{"formula": "CCHCO* → CHC* + CO* on Mo(110)", "xc": "optB88-vdW//rev-vdW-DF2", "remark": "not checked against measurements", "energy of reaction with all species adsorbed separately [eV]": -0.59}
{"formula": "the reaction cyclo[CH(SiH2)CHCHCHCH]* → cyclo[CH(SiH)CHCHCHCH]* + H* on Si-terminated Mo3Si(110)", "xc": "r2SCAN+rVV10//rev-vdW-DF2", "remark": "not checked against measurements", "energy of reaction with all species adsorbed separately [eV]": 0.32}
{"formula": "SiHF2(ads) → SiF2(ads) + H(ads) on Si-terminated tetragonal MoSi2(112)", "xc": "optB88-vdW//rev-vdW-DF2", "remark": "not checked against measurements", "energy of reaction with all species adsorbed separately [eV]": -0.13}
{"formula": "bare cobalt(0001)", "case": "reaction Ru(EtCp)2 → Ru(EtCp)* + EtCp* (Ru(EtCp)2 = bis(ethylcyclopentadienyl)ruthenium), supercell area of 0.84 nm²", "xc": "r2SCAN+rVV10", "remark": "not checked against measurements", "annealed-surface reaction energy, separated reactants to adsorbed products [eV]": -2.11}
{"formula": "reaction AlH(CH3)2I* + TiI3* → Ti(CH3)I3* + AlH(CH3)I* on the Al-terminated Al3Ti(110) surface", "xc": "r2SCAN+rVV10//rev-vdW-DF2", "remark": "this method puts whole depositions too far uphill; a bond is so stretched that an adsorbate may be little more than its pieces; may include the slab's own magnetism", "energy of reaction with all species adsorbed separately [eV]": -0.19}
{"formula": "Cu2O(100) with 5.6×10¹⁴ cm⁻² bridging OH (copper native oxide model)", "case": "reaction O-H* + RuCpEt(CO)2 → O-Ru(C5H5)(CO)2* + C2H6 (RuCpEt(CO)2 = dicarbonyl(cyclopentadienyl)(ethyl)ruthenium), supercell area of 1.43 nm²", "xc": "r2SCAN+rVV10", "remark": "not checked against measurements", "ΔE_rxn (separated reactants → adsorbed products) [eV]": -0.83, "ΔE, separated reactants → separated products [eV]": -0.68, "E_des of the gaseous product [eV]": 0.15}
{"formula": "hydrogen-passivated Si0.5Ge0.5(100)-(2×1) surface with a single H on every dimer atom", "case": "reaction Ge-H* + HfCl4 → Ge-Cl* + HfHCl3, supercell area of 1.22 nm²", "xc": "optB88-vdW//r2SCAN+rVV10", "remark": "not checked against measurements; one random arrangement of the alloy", "ΔE_rxn (separated reactants → adsorbed products) [eV]": 0.38, "ΔE, separated reactants → separated products [eV]": 1.20, "E_des of the gaseous product [eV]": 0.82}
{"formula": "amorphous sp² network of BN", "case": "reaction B-N + H2 → B-H + H-N of one molecule with one B-N bond, for one 1.48 Å B–N bond chosen for its low-energy transition state, attacked B coordinated by 3 N, leaving N by 3 B, B–N–B angles 102° and 143° to that bond", "xc": "r2SCAN+rVV10", "remark": "this method missed its lab check on reaction energies; the glass is a bond-switching model; other bonds change too", "E(product) − E(empty glass) − E(free molecule) [eV]": -1.59}